r²SCAN predicts that CrMoN₂ [Pmn2₁, orthorhombic] (substrate: TiN(111)) has a strain ε at the optimal simple lattice match with TiN(111) of 5.0 % and a minimal coincident interface area (MCIA) with TiN(111) at 2% tolerance of 186 Å². r²SCAN predicts that W3Re2B4C3 [P3m1] (substrate: TiN(111)) has a strain ε at the optimal simple lattice match with TiN(111) of 2.9 %, an in-plane strain for the best match to the TiN(111) substrate without symmetry breaking of 2.9 %, an in-plane strain for the best simple symmetry-conserving match to (111)-oriented TiN of 2.9 %, a minimal coincident interface area (MCIA) with TiN(111) at 2% tolerance of 93 Å² and a strain energy on TiN(111) of 45.1 meV per atom.